DFT results

Calculations on near-interface oxygen vacancy in a-SiO2/a-InGaZnO4, structural model 2 (z = 6.6 Å into a-InGaZnO4 (z = 0 at interface 1), bonding neighbors: 3 Ga, 1 In, EF = 0 at the a-InGaZnO4 VBM, O2 molecules as chemical potential reference) with HSE06 (remark: one site in one model; not checked against measurements) yield a formation energy (charge +1) of 2.75 eV and a formation energy (charge 0) of 4.73 eV.
With BEEF-vdW on rev-vdW-DF2 geometries, we obtain for an ordered monolayer of the thiol C10H5F17S (R-SH → RS* + H*, R = 1H,1H,2H,2H-perfluorodecyl, H* on a surface anion) on (-111) face of bare monoclinic ZrO2 (packing density 3.38 molecules/nm², 3 per supercell) (remark: this kind of calculation missed its lab check; such changes were mostly too negative; protons moved, so the layer isn't quite the equation's product) a change in work function on coating (the step in the vacuum level, with no band bending) of 0.49 eV.